isolated system of one neutral helium atom and one neutral zinc atom, lowest electronic state found, head-on collision, by centre-of-mass energy by scalar-relativistic MP2 (remark: not checked against measurements) → apsis of the collision at 1 eV 1.844 Å, apsis of the collision at 3 eV 1.415 Å, apsis of the collision at 10 eV 1.054 Å, apsis of the collision at 30 eV 0.803 Å, apsis of the collision at 100 eV 0.556 Å, apsis of the collision at 300 eV 0.370 Å
isolated Mo adatom on Mo(110) with 0.25 ML of Al substituted into the surface layer by transition-state theory on RPBE with r2SCAN+rVV10's prefactor (remark: not checked against measurements; the added element's arrangement is assumed) → rate constant k$_{hop}$(25 °C) per path, easiest direction 2.1e-09 s⁻¹, rate constant k$_{hop}$(100 °C) per path, easiest direction 3.8e-05 s⁻¹, rate constant k$_{hop}$(250 °C) per path, easiest direction 2.7 s⁻¹, rate constant k$_{hop}$(400 °C) per path, easiest direction 1300 s⁻¹
the gas-phase ion-pair formation e⁻ + In(NEtMe)2 → In(NEtMe)⁻ + NEtMe⁺ (rearranged) + e⁻ by PBE0-D3(BJ)//ωB97X-D3(BJ) (remark: not checked against measurements) → thermochemical reaction threshold ΔE(0 K) 5.69 eV
formation of NH$_{2}$NH* and HF* from N$_{2}$H$_{4}$* and F* on the (001) facet of β-Mo$_{2}$N terminated by both molybdenum and nitrogen by r2SCAN+rVV10//rev-vdW-DF2 (remark: the same calculation in rev-vdW-DF2 missed its lab check; a lower minimum lies just before the saddle) → transition-state energy relative to the separately adsorbed reactants 1.10 eV
Ru(dmpd) adsorbed on Ru(10-11), dmpd: 2,4-dimethylpentadienyl by optB88-vdW//rev-vdW-DF2 (remark: the same calculation in rev-vdW-DF2 missed its lab check) → formation energy relative to Ru(s), CH$_{4}$(g) and H$_{2}$(g) 4.62 eV
interstitial O near the interfaces of HfO$_{2}$ on an interfacial SiO$_{2}$ layer on Si(001), 0.6 Å into the Si from interface 1, the upper (001) face of Si against SiO2, bonded to 2 Si at charge 0, bonded to 2 Si at charge -2 by DFT (r2SCAN) (remark: one site in one model; a metastable level in HSE06; the same calculation in HSE06 missed its lab check) → -1/-2 trap level above the silicon valence band edge 0.59 eV
freestanding ($\bar{1}$01)-oriented monoclinic Hf$_{0.5}$Zr$_{0.5}$O$_{2}$ (P21/c) thin film with a thickness of 8 cation layers, Hf and Zr in alternate planes, with 3 × (O added as a peroxide) on each face per 35 Å² cell by r2SCAN+rVV10 (remark: the same calculation in HSE06 missed its lab check; the k-mesh can miss a band edge) → IP (bulk VBM, average of both sides) 8.47 eV
MoO$_{2}$Cl$_{2}$ on mono-H-terminated Si(100)-(2×1), both dimer atoms carrying one H each, coverage 0.85 per nm², intact by HSE06-D3//r2SCAN+rVV10 (remark: not checked against measurements; at best metastable, as a reacted form is lower in r2SCAN+rVV10) → ΔE$_{ads}$ (negative means binding) -0.65 eV
isolated system of one neutral germanium atom and one neutral silver atom, lowest electronic state found, head-on collision, by centre-of-mass energy by scalar-relativistic LDA (remark: not checked against measurements) → apsis of the collision at 1000 eV 0.630 Å, apsis of the collision at 3000 eV 0.4559 Å
GaAs (F-43m) with Se on 1.56% of the As sites (3.4×10²⁰ cm⁻³), periodic array of neutral dopants, at the undoped r2SCAN lattice, no spin-orbit coupling by LAK on r2SCAN geometries (remark: the same calculation in HSE06 missed its lab check) → rigid-band blue shift of the absorption edge of the undoped host at the same electron density 0.524 eV, electron optical mass (pristine host, rigid-band model, same carrier concentration) 0.191 mₑ, unscreened plasmon energy of the undoped host at matched electron density in the rigid-band approximation (RBA) 1.58 eV
monoclinic HfO2 (space group P21/c), C on O's site, charge +1, spin 1/2, on the O site with 3 Hf at a mean 2.08 Å, about C1 symmetry, nucleus: Hf with 7 O at 2.04 to 2.24 Å, 3.14 Å from the atom with the most spin by hybrid DFT (HSE06) (remark: the isotropic part lacks core polarization) → smallest-magnitude principal value of the ¹⁷⁷Hf hyperfine tensor 23.9 MHz, ¹⁷⁷Hf HFC principal value A$_{ii}$ (second largest in magnitude) 24.4 MHz, hafnium-177 hyperfine interaction tensor eigenvalue farthest from zero 29.3 MHz
L12 Al$_{3}$Sc (space group Pm$\bar{3}$m), Al antisite on the Sc site (AlSc) by DFT (PBEsol) (remark: not checked against measurements) → diagonal component of the isotropic elastic dipole tensor, P$_{11}$ = P$_{22}$ = P$_{33}$ (positive for lattice expansion) 0.4 eV
Ga vacancy near the interface of Al2O3 on GaN(0001), 6.1 Å into the GaN from interface 1, the Ga face, (0001), of GaN against Al2O3, at a site bonded to 4 N by TASK (remark: one site in one model; the defect moves or rebonds away from this site; the same calculation in HSE06 missed its lab check) → effective correlation energy U for defect charge q = +3 1.20 eV
w-AlN:Sc with Sc at 45.8% of cation sites, stress-free, one quasi-random Al26Sc22N48 cell by DFT (r2SCAN) → clamped static relative permittivity perpendicular to the c axis 10.02, clamped static relative permittivity along the c axis 15.14
interstitial O in amorphous InGaZnO4 of low density (5.53 g/cm³), at a site where it rests at charge 0 as a peroxide ion, with O bonded to Zn at 1.89 Å, In at 2.10 Å, and O bonded to Ga at 1.88 Å, Zn at 2.13 Å, Fermi level at the conduction band minimum, against ½O2 by hybrid DFT (HSE06) (remark: a learned potential made the glass; not checked against measurements, and a related check on crystals missed; a single hole may be bound too weakly; one site in one model; includes a lasting rearrangement of the glass) → E$_{f}$ (q = -1) 0.61 eV
SiO$_{2}$/4H-SiC (polar faces, model 2), O atom (bonded to 2 Si at 1.61 Å with an angle of 138°; 5.4 Å into the amorphous SiO2 from the interface at the C face (000-1) of 4H-SiC) in a stack by hybrid DFT (HSE06) (remark: one small model of the interface) → IAO-derived net atomic charge q(O) in the ground state -0.92 e